Calculated properties

Hf$_{3}$Zr$_{3}$TiN$_{8}$ (R$\bar{3}$m), neutral interstitial C atom, 60-atom cell, chemical potentials of the pure elements / MS0 (remark: doubtful: it includes the strain energy of another functional's geometry) / formation energy 3.9 eV
BaPtTe (P63/mmc), neutral O interstitial, 24-atom cell, from the pure elements / SevenNet-l3i5 (machine-learned potential) / formation energy -1.1 eV
PbCdSnTe3 (P1), neutral Cd vacancy (site 1 of 2), 36-atom cell, from the pure elements / BEEF-vdW (remark: doubtful: it includes the strain energy of another functional's geometry) / formation energy 0.8 eV
RhPt$_{5}$In$_{2}$ (Pbam), neutral Pt antisite on the Rh site, 32-atom cell, chemical potentials of the pure elements / r²SCAN / formation energy -0.3 eV
Mn$_{11}$Si$_{5}$ (Pm$\bar{3}$m), neutral Si antisite on the Mn site (next to 3 Mn and 5 Si), Si-rich case, periodic cell with 32 atoms / r²SCAN (remark: doubtful) / formation energy -0.6 eV
Mg6TiO8 (Fm-3m), neutral H interstitial, 30-atom cell, from the pure elements / SevenNet-l3i5+D3(BJ) (machine-learned potential) / formation energy 1.6 eV
CsTiO$_{6}$I (P312), neutral O vacancy, 27-atom cell, chemical potentials of the pure elements / HSE06 / formation energy 1.4 eV
SrMg$_{2}$N$_{2}$ (P4mm), neutral interstitial Li atom, 30-atom cell, chemical potentials of the pure elements / PBEsol+D3 (remark: doubtful: it includes the strain energy of another functional's geometry) / formation energy 0.4 eV
SnGe$_{5}$SSe$_{5}$ (Pm), neutral S antisite on the Ge site (site 3 of 5), 24-atom cell, chemical potentials of the pure elements / MS-B86bl (remark: doubtful: it includes the strain energy of another functional's geometry) / formation energy 1.6 eV
VWMoMn (F$\bar{4}$3m), neutral W antisite on the Mn site, 32-atom cell, chemical potentials of the pure elements / r²SCAN (remark: doubtful: the cells may be in different spin or electronic states, so their differences needn't come from the stated change) / formation energy -0.7 eV
HfZrCTe (P$\bar{3}$m1), neutral Te antisite on the Hf site, 32-atom cell, chemical potentials of the pure elements / OFR2 (remark: doubtful: it includes the strain energy of another functional's geometry) / formation energy 5.6 eV
Mg$_{5}$Rh$_{6}$Sn (C2/m), neutral interstitial C atom, 36-atom cell, chemical potentials of the pure elements / rev-vdW-DF2 (remark: doubtful: it includes the strain energy of another functional's geometry) / formation energy 2.2 eV
Ag$_{5}$F$_{3}$Br$_{2}$ (C2/m), neutral Ag vacancy (10-fold site), 30-atom cell, chemical potentials of the pure elements / MACE-MPA-0+D3(BJ) (machine-learned potential) / formation energy 0.1 eV
CdZn$_{2}$SeTe$_{2}$ (C222), neutral Se vacancy, 24-atom cell, chemical potentials of the pure elements / optB88-vdW (remark: doubtful: it includes the strain energy of another functional's geometry) / formation energy 3.1 eV
Ca2Rh3Zn (R-3m), neutral Zn-on-Rh antisite, 24-atom cell, from the pure elements / r²SCAN / formation energy -0.2 eV
Ge4Si9C (Cm), neutral Ge vacancy (next to 1 Ge and 3 Si), 28-atom cell, from the pure elements / AM05 (remark: doubtful: it includes the strain energy of another functional's geometry) / formation energy 2.3 eV
Zn$_{6}$S$_{2}$SeTe$_{3}$ (Cm), neutral S self-interstitial, 36-atom cell, chemical potentials of the pure elements / r²SCAN / formation energy 0.8 eV
Zr$_{2}$Pt$_{9}$Sn (P4/mmm), neutral Pt vacancy (site 2 of 4), 24-atom cell, chemical potentials of the pure elements / optB88-vdW (remark: doubtful: it includes the strain energy of another functional's geometry) / formation energy 1.9 eV
CoPdSi$_{4}$ (R$\bar{3}$m), neutral Pd vacancy, 24-atom cell, chemical potentials of the pure elements / AM05 (remark: doubtful: it includes the strain energy of another functional's geometry) / formation energy 2.5 eV
WMo$_{3}$Se$_{3}$Te$_{5}$ (P1), neutral Se vacancy (site 3 of 3), 24-atom cell, chemical potentials of the pure elements / HSE06 (remark: doubtful: it includes the strain energy of another functional's geometry) / formation energy 3.5 eV
Hf$_{5}$TiC$_{2}$N$_{4}$ (P$\bar{3}$m1), neutral Hf vacancy (site 2 of 3), 36-atom cell, chemical potentials of the pure elements / PBEsol / formation energy 2.8 eV
Y$_{10}$In$_{3}$Te$_{3}$ (P$\bar{6}$2m), neutral Te antisite on the Y site (next to 3 In, 2 Te and 10 Y), 32-atom cell, chemical potentials of the pure elements / BEEF-vdW (remark: doubtful: it includes the strain energy of another functional's geometry) / formation energy 0.8 eV
Sr$_{5}$Ga$_{9}$ (C2/m), neutral Ga vacancy (3-fold site), Sr-rich case, periodic cell with 42 atoms / MACE-MPA-0 (machine-learned potential) / formation energy 0.5 eV
Na3Sr2CaSb2Bi (Amm2), neutral Na vacancy (site 2 of 2), 36-atom cell, from the pure elements / r²SCAN / formation energy 1.5 eV
BaCu (R-3m), neutral Ba vacancy, 28-atom cell, Ba-rich / r²SCAN / formation energy 1.9 eV
TiMo$_{3}$S$_{6}$Se$_{2}$ (Pm), neutral Ti antisite on the Mo site (site 3 of 3), 24-atom cell, chemical potentials of the pure elements / r²SCAN+D3(BJ) / formation energy -0.4 eV
Co$_{3}$Pd (P4/mmm), neutral interstitial O atom, Co-rich case, periodic cell with 32 atoms / r²SCAN / formation energy 1.8 eV
Ca$_{2}$NI (P6$_{3}$/mmc), neutral I vacancy, 32-atom cell, chemical potentials of the pure elements / r²SCAN+D3(BJ) / formation energy 3.8 eV
La$_{2}$ScZn (P4mm), neutral interstitial H atom, 32-atom cell, chemical potentials of the pure elements / PBEsol / formation energy -0.9 eV
Cu$_{6}$InSi (Pmm2), neutral interstitial H atom, 32-atom cell, chemical potentials of the pure elements / r²SCAN / formation energy 0.8 eV
TaPt$_{4}$Zn$_{3}$ (P4/mmm), neutral Pt vacancy (next to 4 Pt, 4 Ta and 4 Zn), 32-atom cell, chemical potentials of the pure elements / PBEsol / formation energy 2.7 eV
magnesium chromate (C2/m), neutral O self-interstitial, 24-atom cell, chemical potentials of the pure elements / r²SCAN / formation energy 1.6 eV